Computed values

Crystal, Space group, Method, Result
ScHf3Si4, Pm, r²SCAN, Vzz(Sc) 0.55 ×10²¹ V/m²; asymmetry parameter η of the Sc EFG tensor 0.75; magnitude of e²qQ/h at the Sc site 2.92 MHz; highest zero-field quadrupole resonance frequency of the Sc nuclei 0.588 MHz
orthorhombic CaMg₅Ni₂, #71, r²SCAN, energy width ΔE of the hyperbolic window 0.00 eV; interband ε2 averaged over 800–2500 nm 35
Mg2Pd2CuZn5, P4/mbm, r²SCAN, reflectance at a wavelength of 450 nm 68 %; reflectance at a wavelength of 550 nm 80 %; reflectance at a wavelength of 633 nm 82 %; reflectance at a wavelength of 650 nm 82 %
monoclinic MgCrCl₄, #15, HSE, calculated minimum vertical gap between the valence and conduction bands 3.33 eV
triclinic AgAl₆, #2, r²SCAN, ωp 9.46 eV; Fermi velocity vF (rms) 12.2 ×10⁵ m/s; ρ·λ 7.12 ×10⁻¹⁶ Ω m²; lowest plasma frequency ωp 8.83 eV; plasma frequency along the direction where it is highest 10.28 eV; ρ × λ (best axis) 6.15 ×10⁻¹⁶ Ω m²
trigonal AlCrWO₆, #163, r²SCAN+U, mean Cr spin magnetic moment including the spin polarization it induces 3 Bohr magnetons
orthorhombic MgFeGaO₄, #74, r²SCAN+U, stiffness matrix element C44 110 GPa; stiffness matrix element C55 108 GPa; stiffness matrix element C66 48.2 GPa
tetragonal V₄Ir₅Zn, #123, r²SCAN, mean atomic volume 13.8 Å3/atom
orthorhombic C₈H₈O₄W, #41, r²SCAN+rVV10, formation energy relative to the convex hull 374 meV atom⁻¹; E_coh per atom 5.08 eV/atom; density 2.50 g/cm^3; spin-orbit-corrected formation energy per atom -0.312 eV/atom
orthorhombic LiSbOS, #29, HSE, calculated electronic band gap 2.09 eV
orthorhombic La₃Sn₇, #65, r²SCAN, nearest-neighbour spacing d(Sn–Sn) 2.99 Å; shortest La–Sn distance 3.28 Å
SrY3Se4, Cmmm, r²SCAN+rVV10, λ_dip (reflectance) 460 nm; reflectance at the dip minimum 5 %